Simulation summary

the gas-phase reaction SiH2(NMe3) → SiH2 + NMe3 / a collision-limit estimate on ωB97M-V//PBE0-D3(BJ) (remark: not checked against measurements) / log10 k<sub>∞</sub> (s⁻¹), upper bound, 200 °C: 2.7 / log10 k<sub>∞</sub> (s⁻¹), upper bound, 300 °C: 5.3 / log10 k<sub>∞</sub> (s⁻¹), upper bound, 400 °C: 7.1
surface reaction SiF<sub>3</sub>N(CH<sub>3</sub>)<sub>2</sub>_ads → N(CH<sub>3</sub>)<sub>2</sub>_ads + SiF<sub>3</sub>_ads at the Ni/Si-terminated (111) surface of NiSi / harmonic transition-state theory on RPBE//rev-vdW-DF2 / lg(k<sub>rev</sub>/s⁻¹) at 300 °C, site-normalised, unit coverages: -1.3 / log10 of the reactive sticking coefficient at 300 °C: -12.6